Simulation summary

A Si atom (bonded to 2 Cl, and to O of the surface) of intact adsorbed SiCl2 on Si(100)-(2×1) with one OH and one H coadsorbed on each dimer in a non-alternating arrangement along the row (coverage 0.85 per nm²) was studied in HSE06 ΔSCF on r2SCAN+rVV10 geometries (remark: not checked against measurements; the surface is metastable, as it has a lower form; at best metastable, as a reacted form is lower), where its Si 2p3/2 XPS peak shift in binding energy, referenced to Si with 2 bonded Cl neighbours in SiCl2 vapour equals -2.99 eV. Within HSE06 ΔSCF on r2SCAN+rVV10 geometries, a Si atom (in a molecule with no bond to the surface; bonded to O and 3 C) of intact adsorbed SiMe3(OH) on α-cristobalite SiO2(101) with 4.9 Q³ silanols/nm² (coverage 0.61 per nm²) (remark: not checked against measurements) is found to have a core-level Si 2p3/2 binding-energy shift (relative to Si bonded to O and 3 C in gaseous SiMe3(OH)) of 0.15 eV. A Si atom (bonded to O and 3 C) of intact adsorbed SiMe3(OMe) on bare (-111) surface of monoclinic ZrO2 (coverage 0.75 per nm²) was studied in PBEsol ΔSCF on r2SCAN+rVV10 geometries (remark: not checked against measurements; at best metastable, as a reacted form is lower), where its core-level Si 2p3/2 binding-energy shift (relative to Si bonded to O and 3 C in gaseous SiMe3(OMe)) equals 0.30 eV. Within r2SCAN ΔSCF on r2SCAN+rVV10 geometries, a Si atom (bonded to 3 H and N, and to N of the surface) of intact adsorbed SiH3(NiPr2) on clean, distorted cubic TaN(100) surface (coverage 0.65 per nm²) (remark: not checked against measurements; the thin slab distorts; the surface is metastable, as it has a lower form; the slab is probably too thin, so it may be 0.4 eV off; at best metastable, as a reacted form is lower) is found to have a Si 2p3/2 CLS (reference: Si bonded to 3 H and N in SiH3(NiPr2) gas, WF of the adsorbate-free surface added) of -1.34 eV, an initial-state part of the Si 2p3/2 shift (relative to Si bonded to 3 H and N in gaseous SiH3(NiPr2), after adding the adsorbate-free surface's work function) of 1.44 eV and a final-state (screening) part of the Si 2p3/2 shift (relative to Si bonded to 3 H and N in gaseous SiH3(NiPr2), after adding the adsorbate-free surface's work function) of -2.78 eV.